{"formula": "stishovite (SiO2)", "sg": "P42/mnm", "case": "(001) surface, 8.0 Å film", "xc": "GGA-PBE", "remark": "doubtful: it includes the strain energy of another functional's geometry", "surface energy [J/m²]": 2.4, "experiment": "SiO2 (amorphous): mean surface energy = 0.259 J/m² (296 K, surface enthalpy, dried precipitated silica gel, heat of solution calorimetry)"}